Simulation summary

formula  case  method  remark  bond dissociation energy at 0 K [eV]
reaction ZrCl3I(g) → ZrCl3(g) + I(g)  -  r2SCAN-D4//ωB97X-D3(BJ)  not checked against measurements  3.44
the gas-phase dissociation WCl5(SMe2) → WCl4(SMe2) + Cl  -  B2GP-PLYP-D3(BJ)//ωB97X-D3(BJ)  not checked against measurements  2.75
reaction PCl2(NCO)(g) → PCl(NCO)(g) + Cl(g)  -  B2GP-PLYP-D3(BJ)//ωB97X-D3(BJ)  not checked against measurements  3.20
the gas-phase dissociation InMe(dmae) → In(dmae) + CH3  dmae: 2-dimethylaminoethoxo  ωB97M-V//ωB97X-D3(BJ)  not checked against measurements  0.81